First-principles data

Q: What does r2SCAN meta-GGA give for Y$_2$In$_3$Si$_2$ (space group C2/m)?
A: The ⟨q$_{Bader}$⟩(Y) is 1.55 e, the ⟨q$_{Bader}$⟩(In) is -0.28 e and the ⟨q$_{Bader}$⟩(Si) is -1.13 e.

Task: estimate the r2SCAN meta-GGA result for SrCoRhAs$_2$ (space group I$\bar{4}$m2).
Answer: ⟨q$_{Bader}$⟩(Sr) 1.44 e, ⟨q$_{Bader}$⟩(Co) 0.22 e, ⟨q$_{Bader}$⟩(Rh) -0.43 e and ⟨q$_{Bader}$⟩(As) -0.61 e

Task: estimate the r2SCAN meta-GGA result for monoclinic Lu2O3 (space group C2/m).
Answer: ⟨q$_{Bader}$⟩(Lu) 2.17 e and ⟨q$_{Bader}$⟩(O) -1.45 e

Task: estimate the r2SCAN meta-GGA result for Zr$_3$Ir$_2$CuGa$_2$Al (space group Amm2).
Answer: ⟨q$_{Bader}$⟩(Zr) 1.68 e, ⟨q$_{Bader}$⟩(Ir) -2.31 e, ⟨q$_{Bader}$⟩(Cu) -1.36 e, ⟨q$_{Bader}$⟩(Ga) -0.20 e and ⟨q$_{Bader}$⟩(Al) 1.34 e

Task: estimate the r2SCAN meta-GGA result for MgNi$_3$B$_2$ (space group P6$_4$22).
Answer: ⟨q$_{Bader}$⟩(Mg) 1.63 e, ⟨q$_{Bader}$⟩(Ni) -0.30 e and ⟨q$_{Bader}$⟩(B) -0.37 e

Task: estimate the r2SCAN meta-GGA result for LiTl2GaF6 (space group Fm-3m).
Answer: ⟨q$_{Bader}$⟩(Li) 0.94 e, ⟨q$_{Bader}$⟩(Tl) 0.89 e, ⟨q$_{Bader}$⟩(Ga) 2.18 e and ⟨q$_{Bader}$⟩(F) -0.81 e

Q: What does r2SCAN meta-GGA give for BaIrGa$_3$ (space group P$\bar{1}$)?
A: The ⟨q$_{Bader}$⟩(Ba) is 1.26 e, the ⟨q$_{Bader}$⟩(Ir) is -1.42 e and the ⟨q$_{Bader}$⟩(Ga) is 0.06 e.

Q: What does r²SCAN+rVV10 give for ordered MgTe$_{0.2}$Se$_{0.8}$ (space group P3m1)?
A: The ⟨q$_{Bader}$⟩(Mg) is 1.64 e, the ⟨q$_{Bader}$⟩(Te) is -1.60 e and the ⟨q$_{Bader}$⟩(Se) is -1.65 e.

Q: What does r2SCAN meta-GGA give for SrLaScO$_4$ (space group Cmc2$_1$)?
A: The ⟨q$_{Bader}$⟩(Sr) is 1.58 e, the ⟨q$_{Bader}$⟩(La) is 2.09 e, the ⟨q$_{Bader}$⟩(Sc) is 2.04 e and the ⟨q$_{Bader}$⟩(O) is -1.43 e.

Task: estimate the r2SCAN meta-GGA result for HfTiMn2 (space group P4/mmm).
Answer: ⟨q$_{Bader}$⟩(Hf) 0.91 e, ⟨q$_{Bader}$⟩(Ti) 1.02 e and ⟨q$_{Bader}$⟩(Mn) -0.96 e

Task: estimate the r2SCAN meta-GGA result for Sr$_2$Ru$_2$O$_7$ (space group Fd$\bar{3}$m).
Answer: ⟨q$_{Bader}$⟩(Sr) 1.60 e, ⟨q$_{Bader}$⟩(Ru) 2.13 e and ⟨q$_{Bader}$⟩(O) -1.07 e

Task: estimate the r²SCAN+rVV10 result for NaCdSbTe$_3$ (space group P2$_1$/m).
Answer: ⟨q$_{Bader}$⟩(Na) 0.86 e, ⟨q$_{Bader}$⟩(Cd) 0.50 e, ⟨q$_{Bader}$⟩(Sb) 0.68 e and ⟨q$_{Bader}$⟩(Te) -0.68 e

Q: What does r2SCAN meta-GGA give for TaNbRhCu (space group Pmmm)?
A: The ⟨q$_{Bader}$⟩(Ta) is 0.86 e, the ⟨q$_{Bader}$⟩(Nb) is 0.81 e, the ⟨q$_{Bader}$⟩(Rh) is -1.16 e and the ⟨q$_{Bader}$⟩(Cu) is -0.52 e.

Q: What does r2SCAN meta-GGA give for Mg$_2$PdSi$_2$ (space group P4/mbm)?
A: The ⟨q$_{Bader}$⟩(Mg) is 1.62 e, the ⟨q$_{Bader}$⟩(Pd) is -1.20 e and the ⟨q$_{Bader}$⟩(Si) is -1.02 e.

Q: What does r²SCAN+rVV10 give for AgTaTe$_4$ (space group P$\bar{1}$)?
A: The ⟨q$_{Bader}$⟩(Ag) is 0.17 e, the ⟨q$_{Bader}$⟩(Ta) is 1.32 e and the ⟨q$_{Bader}$⟩(Te) is -0.37 e.

Task: estimate the r²SCAN+rVV10 result for C$_4$H$_{16}$Ga$_2$MnN$_4$S$_4$ (space group C2/c).
Answer: ⟨q$_{Bader}$⟩(N) -1.17 e, ⟨q$_{Bader}$⟩(H) 0.22 e, ⟨q$_{Bader}$⟩(Mn) 1.41 e, ⟨q$_{Bader}$⟩(Ga) 1.30 e, ⟨q$_{Bader}$⟩(C) 0.33 e and ⟨q$_{Bader}$⟩(S) -1.03 e